DFT results

HSE06 with spin-orbit coupling predicts that RbKAuBi in Ama2 has an Eg (HSE06+SOC) of 1.34 eV, a valence-band-edge spin splitting calculated with HSE06 of 77 meV, a VBM k-linear spin-splitting strength (HSE06+SOC) of 0.96 eV Å, a HSE06 Rashba fraction of the VBM spin texture of 70 %, a uniaxial share of the spin texture around the valence band maximum, calculated with HSE06 of 96 % and a HSE06-calculated overall uniaxial share of spin polarisation at the valence band edge of 58 %.